formula, symmetry, case, method, result
Pt2TiO6, Pbcn, -, "r²SCAN+U, at 300 K with vibrations", r2SCAN+U volume at 300 K including vibrational effects 10.70 Å³/atom
CsNaY3(O2)F9, P1, -, r²SCAN+rVV10, enthalpy of formation -3.77 eV per atom
LiGaTi2O6, P1, -, r2SCAN meta-GGA, theoretical density 4.21 g/cm^3; atomization energy per atom 5.87 eV per atom
WOF4, I4, (110) surface, r²SCAN+rVV10, valence band maximum below the vacuum level 10.39 eV
Sc2MoO6, P2/c, -, r²SCAN+U, theoretical density 4.80 g/cm^3; formation energy with respect to competing phases 23 meV atom⁻¹
Ho5YN4, P-3m1, -, r2SCAN meta-GGA, theoretical density 9.01 g/cm^3; formation energy with respect to competing phases 35 meV atom⁻¹; density of states at the Fermi level 0.24 per eV per atom
(100)-oriented Cs2AlTi2BO8 surface, Pna21, -, r2SCAN meta-GGA, surface energy σ 0.74 J/m²
CH2O2F2·HF, P-1, -, r²SCAN+rVV10, volume 8.9 Å³/atom
CaZr4P5, R-3m, -, r2SCAN meta-GGA, enthalpy of formation -1.51 eV per atom
YSc2Rh4Al, P4/mmm, spin-orbit: if heavy, linear response in r²SCAN, r2SCAN electron-phonon coupling constant λ including any spin-orbit correction 0.11
(111)-oriented molybdenum dihydride surface, Fm-3m, -, r2SCAN meta-GGA, workfunction 4.41 eV
cuprous phosphate, P-3m1, -, "r²SCAN with independent particles and HSE06's gap, at 589 nm", birefringence Δn at 589 nm for a photon energy below the direct gap 0.031; refractive index at 589 nm (for photon energies below the direct gap) 2.31